Calculated properties

When Al2InN3 [I-4m2] (ε_[110] = -3%, uniaxial) is calculated with DFT-r2SCAN, the mean atomic volume is 11.9 Å³/atom. We ran DFT-PBEsol on half-Heusler CdLiSb and found that its E_f is -0.38 eV atom⁻¹. When Sn2ZrS6 [C2/m] is calculated with r2SCAN+D3(BJ), the directionally averaged hole effective mass (harmonic mean) is 0.761 mₑ, the modulus of rigidity (Hill average) is 21.12 GPa, the Young's modulus (Voigt–Reuss–Hill average) is 52.72 GPa and the VRH Poisson's ratio is 0.248. When Ir2BaSi2 [I4/mmm] is calculated with DFT-PBEsol, the resistivity ρ at 300 K is 18.6 μΩ cm. When ZnCd5SeS3Te2 [Cm] is calculated with DFT-HSE06, the D_calc is 5.204 g/cc, the average nearest-neighbour interatomic distance is 2.548 Å, the lattice constant a is 15.87 Å, the unit-cell parameter b is 4.304 Å, the unit-cell parameter c is 10.24 Å and the angle between the a and c axes of the conventional cell is 105.1 °. We ran DFT-PBEsol on In2Zn2ZrHf3 [I4mm] and found that its E_f is -0.24 eV atom⁻¹. We ran DFT-HSE06 on NbWHfC3 [I4mm] and found that its mean atomic volume is 11.1 Å³/atom. We ran r2SCAN+D3(BJ) on Mg2AlIn3Se8 [R-3m] and found that its average electron effective mass is 0.35 mₑ.